DFT results

When the reaction O-H* + Ru(tmm)(CO)3 → O-Ru(CO)3(tmm·H)* (Ru(tmm)(CO)3 = tricarbonyl(trimethylenemethane)ruthenium) at a full inhibitor layer of HCOOH (bound by HCOOH + OH* → CHO2* + H2O; 1.4 per nm²), less one molecule per cell, on SiOCH, modeled as methylated amorphous SiO₂ with 2.8 Si-CH₃ and 1.4 OH per nm² (lateral cell area 1.45 nm², under 10 Pa of gas) is calculated with transition-state theory on HSE06-D3(BJ)//r2SCAN+rVV10 (remark: not checked against measurements; one patch of a glass that a learned potential made; the product can fall back, so it assumes a further step that takes 1 s; the slab may have a lower form; with estimated vibrations), the log10(r_net / s⁻¹) per site at 150 °C, competing reactions neglected is -28.8, the log10(r_net / s⁻¹) per site at 250 °C, competing reactions neglected is -25.9 and the log10(r_net / s⁻¹) per site at 350 °C, competing reactions neglected is -24.0.

We ran transition-state theory on HSE06-D3(BJ)//r2SCAN+rVV10 on the reaction [C2H3O2]* + WF6 → F* + [C2H3O2]WF5 at a full inhibitor layer of acetic acid (bound by AcOH + NH2* → C2H3O2* + NH3; 4.3 per nm²), less one molecule per cell, on amorphous Si₃N₄ film surface with NH₂ and NH site densities of 4.3 and 4.3 nm⁻², respectively (lateral cell area 1.16 nm², under 10 Pa of gas) (remark: not checked against measurements; a higher saddle may lie on the way; an unconfirmed saddle; its edge-sharing tetrahedra may be unusually reactive; one patch of a glass that a learned potential made; the by-product is still bonded; the slab has a lower form; with estimated vibrations) and found that its log10(r_net / s⁻¹) per site at 250 °C, competing reactions neglected is -10.6, its log10(r_net / s⁻¹) per site at 400 °C, competing reactions neglected is -8.3 and its log10(r_net / s⁻¹) per site at 550 °C, competing reactions neglected is -6.8.